Within G0W0@ωB97X-D3(BJ)//ωB97X-D3(BJ), gaseous SiH2(thf) (name: dihydrido(tetrahydrofuran)silicon) is found to have a BE of occupied level 7 (levels counted from the highest, degeneracies grouped) of 15.1 eV, a BE of occupied level 8 (levels counted from the highest, degeneracies grouped) of 15.8 eV, a BE of occupied level 9 (levels counted from the highest, degeneracies grouped) of 16.2 eV, a BE of occupied level 10 (levels counted from the highest, degeneracies grouped) of 18.1 eV and a BE of occupied level 11 (levels counted from the highest, degeneracies grouped) of 18.6 eV.
gaseous SiClBrI2 (name: bromochlorodiiodosilane) was studied in G0W0@ωB97X-D3(BJ)//ωB97X-D3(BJ), where its BE of occupied level 7 (levels counted from the highest, degeneracies grouped) equals 12.2 eV, its BE of occupied level 8 (levels counted from the highest, degeneracies grouped) equals 13.7 eV, its BE of occupied level 9 (levels counted from the highest, degeneracies grouped) equals 14.3 eV and its BE of occupied level 10 (levels counted from the highest, degeneracies grouped) equals 17.2 eV.
gaseous Ni(C2H4)(CO) (name: carbonyl(ethylene)nickel) was studied in G0W0@ωB97X-D3(BJ)//ωB97X-D3(BJ) (remark: not checked against measurements), where its BE of occupied level 7 (levels counted from the highest, degeneracies grouped) equals 14.8 eV, its BE of occupied level 8 (levels counted from the highest, degeneracies grouped) equals 15.2 eV, its BE of occupied level 9 (levels counted from the highest, degeneracies grouped) equals 15.6 eV, its BE of occupied level 10 (levels counted from the highest, degeneracies grouped) equals 16.2 eV, its BE of occupied level 11 (levels counted from the highest, degeneracies grouped) equals 18.7 eV and its BE of occupied level 12 (levels counted from the highest, degeneracies grouped) equals 19.6 eV.
Within G0W0@ωB97X-D3(BJ)//ωB97X-D3(BJ), gaseous Ir(OMe)3 (name: trimethoxoiridium) (remark: not checked against measurements) is found to have a BE of occupied level 7 (levels counted from the highest, degeneracies grouped) of 15.3 eV, a BE of occupied level 8 (levels counted from the highest, degeneracies grouped) of 15.4 eV, a BE of occupied level 9 (levels counted from the highest, degeneracies grouped) of 15.5 eV, a BE of occupied level 10 (levels counted from the highest, degeneracies grouped) of 15.8 eV, a BE of occupied level 11 (levels counted from the highest, degeneracies grouped) of 16.4 eV and a BE of occupied level 12 (levels counted from the highest, degeneracies grouped) of 22.3 eV.